Calculated properties

crystal  system  functional  remark  average length of the stretching bonds [Å]  longitudinal interatomic force constant (Cartesian IFC) of the bond [eV/Å²]  portion of the band attributable to the stated motion [%]
a-SiO2 with 4.1 surface OH sites per nm²  band of the Si-O stretch of O bonded to Hf and Si (the lower in wavenumber of 2 such; one mode per cell) at the reacting site after the step O-H* + O-Hf(OH)3* → (O)2Hf(OH)2* + H2O (earlier: HfCl4 binds at O-H and loses Cl as HCl, then H2O replaces the grafted group's Cl with OH, releasing HCl (three times)), 1.5 nm² cell  r2SCAN+rVV10  one small patch, and a learned potential made the glass; the product may have lower forms  1.603  27.6  72